| Compound | Symmetry | System | Functional | Remark | Result |
|---|---|---|---|---|---|
| amorphous In-Ga-Zn oxide (In:Ga:Zn = 1:4:1) | - | O atom (bonded to 3 Ga; to 3 Ga and 1 Zn without the defect; 2.86 Å from the defect) at interstitial H (charge -1; as a hydroxyl; nearest metals Ga at 2.4 Å, Zn at 2.5 Å, Ga at 2.8 Å, In at 2.8 Å and Zn at 3.0 Å) | r2SCAN meta-GGA | not checked against measurements; a learned potential made the glass; metals trap two of the electrons, and in HSE06 such forms are almost never as stable as charge +1; without the cell's charged background, about 0.2 eV higher per unit of positive charge; with the core hole its sign may differ | initial-state contribution to the O 1s binding energy shift from the average over O atoms in the defect-free film 0.02 eV; initial-state O 1s core-level binding energy shift relative to the same atom in the defect-free structure -0.34 eV |
| 3C-gallium(III) phosphide | - | Rh_Ga center | HSE06 hybrid DFT | - | closest rhodium–phosphorus distance, charge state 0 2.26 angstrom; rhodium displacement from the lattice site in the 0 charge state 0.25 angstrom; closest rhodium–phosphorus distance, charge state -1 2.27 angstrom; rhodium displacement from the lattice site in the -1 charge state 0.17 angstrom; closest rhodium–phosphorus distance, charge state -2 2.27 angstrom; rhodium displacement from the lattice site in the -2 charge state 0.19 angstrom |
| OH-terminated α-cristobalite SiO2(101), 4.9 single SiOH/nm² | - | reaction O-MoCl4* + iPrOH → O-MoCl3(OiPr)* + HCl (co-reactant's ligand exchange; following O-H* + MoCl5 → O-MoCl4* + HCl; the grafted Mo is bonded to one O of the surface), 1.63 nm² supercell | RPBE//r2SCAN+rVV10 | r2SCAN+rVV10 missed its lab check on barriers; the path ends above the lowest product, and the step's own rise may be far lower | overall activation energy, largest rise from any state to a later one, with desorption included 0.85 eV |
| near-interface V_W in a-HfO2/1L WSe2 | - | 3.2 Å into the monolayer WSe2 from interface 1, at a site bonded to 6 Se, Fermi level at the VBM of monolayer WSe2, against bcc W | r2SCAN+rVV10 | one site in one model; the carrier is trapped on other atoms nearby; the defect moves or rebonds away from this site; not checked against measurements | formation energy, charge state +1 4.68 eV; formation energy, charge state 0 5.10 eV |
| entrance-channel complex of the gas-phase Rh(OH)2Cl + H2O → Rh(OH)3 + HCl protolysis | - | S = 0 | ωB97X-D3(BJ) | - | entropy relative to the separated reactants at 298 K and 1 bar -144.4 J/(mol K); sum of Hirshfeld charges on the atoms of the first reactant -0.14 e |
| corundum (aluminum oxide) | - | N_O–Ca_Al center, ground-state structure at each charge state q | HSE06 hybrid DFT | the supercell may bias an open shell's anisotropy; not checked against measurements | change in formation energy per unit tensile biaxial strain in the (001) plane for charge state -1 with the Fermi level at the valence band maximum -530 meV/%; dE_f/dε for uniaxial stress ∥ [100] (ε > 0 in tension, q = -1, EF = E_VBM, min. over orientations) -188 meV/%; max. dE_f/dε over orientations (uniaxial stress ∥ [100], tensile ε > 0, q = -1, EF = E_VBM) -185 meV/% |
| reaction Si3H8* → SiH3SiH2* + SiH3* on Co/Si-terminated CoSi(100) precovered with 1.9 (EtCp) per nm² | - | supercell area of 1.56 nm² | rev-vdW-DF2 | this method missed its lab check on clean surfaces' barriers | reverse barrier height, Eb,rev, from products at infinite separation on the surface 1.44 eV; energy of the activated complex relative to the reactant in the gas phase -2.49 eV |
| silicon nitride wet-etch step in which H2O cleaves the Si-N bond of the model cluster SiF3-N(SiH3)2 in aqueous solution | - | competing associative path, not the lowest found, 4 extra explicit waters, pure water | ωB97M-V/C-PCM//B3LYP-D4 | this method missed its lab check; ωB97M-V's Si-N barriers are far below those from measured etch rates | ΔG‡ at 25 °C (maximum rise in G from the reactants or any prior minimum) 42.0 kJ/mol |
| the gas-phase insertion Sn(CH3)4 + SiHCl → Sn(SiHClCH3)(CH3)3 | - | - | CCSD(T)//ωB97X-D3(BJ) | - | ΔHr(T = 298 K) -225.8 kJ/mol |
| a Si dangling bond (backed by two Si and one Ge) near the interface of HfO2/SiO2 on Si0.75Ge0.25(001) strained to Si | - | 0.4 Å into the Si0.75Ge0.25 from interface 1, the upper (001) face of Si0.75Ge0.25 against SiO2, total charge 0, reaction: Si• + H2 → Si-H + H | RPBE | one path at one site in one model; the same calculation in HSE06 missed its lab check | reaction energy ΔEr with non-interacting reactants and non-interacting products 1.26 eV |
| nitrogen substituting for oxygen together with added hydrogen near the amorphous Al2O3/amorphous InGa3Zn2O8 interface | - | 0.2 Å deep in a-InGa3Zn2O8, measured from interface 1 | HSE06 hybrid DFT | one site in one model; a metastable level; the passivant doesn't stay bonded at the defect; includes a wider rearrangement of the stack; an unsure charge correction; this method missed its lab check | +5/+4 trap level above the valence band edge of amorphous InGa3Zn2O8 1.50 eV |
| SiI3N(CH3)2* dissociation to N(CH3)2* and SiI3* on the silicon-terminated hexagonal MoSi2(10-11) surface | - | - | optB88-vdW//rev-vdW-DF2 | not checked against measurements; the surface itself rearranges; an adsorbate has partly split | reaction energy with each species adsorbed separately -1.02 eV |
| amorphous InGaO_x (In/Ga = 1/5) | - | O atom (bonded to 3 Ga at 1.85 to 1.97 Å), pristine, quenched model 5 | r2SCAN with semicore states | such values missed their lab check; a learned potential made the glass; the sign means little, as η is near 1 | C_Q (e²qQ/h) of ¹⁷O -4.59 MHz |
| α-quartz GeO2 | P3121 | Al on Ge's site next to N on O's site, charge +1, spin 1/2, about C1 symmetry, nucleus: Ge with 3 O at 1.72 to 1.77 Å and 1 N at 1.92 Å, 1.92 Å from the atom with the most spin | PBEsol on HSE06 geometries | - | germanium-73 quadrupole coupling constant (QCC) 28.1 MHz; Voronoi spin population of the atom 0.008 electrons |
| ZrN(100) at zero adsorbate coverage | - | etch step *Zr + *NH2 + HF(g) → *Zr-F + NH3(g) (HF turning NH2 into NH3; once the site has reacted with 2 HF), 1.36 nm² supercell | transition-state theory on RPBE//r2SCAN+rVV10 | not checked against measurements | lg(k/s⁻¹) at 25 °C, reactant already adsorbed 9.0; lg(k/s⁻¹) at 250 °C, reactant already adsorbed 11.0; lg(k/s⁻¹) at 600 °C, reactant already adsorbed 12.1 |
| aqueous-phase hydrolysis of the Hf-O linkage by water in the Hf(OH)3-OHf(OH)3 cluster representing HfO2 | - | microsolvated by 6 additional waters, hydrolysis in pure water | LC-ωPBE-D3(BJ)/SMD//B3LYP-D4 | this method missed its lab check; includes the metal's uptake of water; the metal may hold too few waters; forms with a further bridge, which can be much lower, were left out | G(reactant complex) − G(separated reactants) at 25 °C -128.4 kJ/mol; G(TS) − ΣG(isolated reactants) for Hf–O bond cleavage at 25 °C -74.6 kJ/mol; ΔG of the product complex vs. separated reactants (25 °C) -105.2 kJ/mol |
| the reaction CH3CH2I* → CH3CHI* + H* on Ru(0001) precovered with 11.8 F per nm² | - | 1.02 nm² cell | rev-vdW-DF2 | this method missed its lab check on clean surfaces' barriers; the barrier may be far too high, as the path may not begin at the reactant's lowest pose; the clean surface's value is doubtful | TS energy shift, covered minus clean surface, gas-referenced 1.71 eV |
| peracetic-acid-mediated oxidation of the Si-C linkage of Si(OSiH3)(OH)2-CH3 (cluster model of low-k OSG) in water | - | explicit solvation by 3 extra waters, 1 molar etchant, oxidation in more than one elementary step | ωB97M-V/C-PCM//B3LYP-D4 | this method missed its lab check | G(reactant complex) − G(separated reactants) at 25 °C 25.9 kJ/mol; Gibbs free energy of the first transition state (Si-O bond formation and 4 H transfers) relative to the separated reactants at 25 °C 113.0 kJ/mol; Gibbs free energy change for forming the intermediate adduct from the separated reactants at 25 °C 64.3 kJ/mol; ΔG of the product complex vs. separated reactants (25 °C) -319.4 kJ/mol |
| baddeleyite (zirconium dioxide) | - | Mn_Zr center, N↑ − N↓ equivalent to 3 μB at q = 0 and 4 μB at q = -1 | HSE06 hybrid DFT | such values missed their lab check | emission FWHM at 0 K for electron capture in charge state 0 0.63 eV |
| V_O + 2 F near the a-SiO2/a-InGaZnO4 interface | - | 6.3 Å deep in a-InGaZnO4, measured from interface 2 | r2SCAN meta-GGA | one site in one model; an unsure charge correction; a lower structure may be missing; its depth differs with its charge; not checked against measurements | binding energy against dissociation into 2 free F atoms (positive = bound), at EF = EV of amorphous InGaZnO4 5.81 eV; energy released on binding 2 free F atoms, for EF at mid-gap of amorphous InGaZnO4 7.32 eV; E_bind(2 F) referenced to free atoms, positive for binding, at EF = EC of a-InGaZnO4 8.83 eV |
| pristine Ti(0001) | - | surface Ti atom (bonded to 9 Ti, and to Cl of the adsorbate; level with the adsorbate-free surface's top heavy atom; one of 5 alike) beside the adsorbed product of the step WCl5 → WCl4* + Cl*, adsorbate coverage of 0.84 per nm² | r2SCAN on r2SCAN+rVV10 geometries | the product may have lower forms | atoms-in-molecules (AIM) charge on Ti in the ground state 0.25 e; Ti Bader charge (core-hole state, incl. hole charge) -0.40 e; range (max − min) of Ti 2p3/2 shifts over like atoms in the initial-state approximation 0.17 eV |
| gas-phase dissociative ionization e⁻ + AlMe3(thf) → AlMe3 + THF⁺ + 2 e⁻ | - | thf: tetrahydrofuran | CCSD(T)//ωB97X-D3(BJ) | not checked against measurements | thermodynamic energy threshold E_thr at 0 K 10.42 eV |
| polar orthorhombic (Pca21) Hf0.5Zr0.5O2 with Sr on 3.12% of the cation sites and compensating vacancies on 1.56% of the O sites | - | (001) film at 0% biaxial strain, one quasi-random Zr16Hf15SrO63 cell, uniform polarization reversal with oxygen crossing the cation planes, through Pbcm | HSE06 on r2SCAN+rVV10 geometries | - | theoretical Eg (at the transition state) 4.94 eV |
| gas-phase dissociation SiI(NMe2)2 → Si(NMe2)2 + I | - | - | CCSD(T)//ωB97X-D3(BJ) | not checked against measurements | energy required to break the bond at T = 0 K 1.39 eV |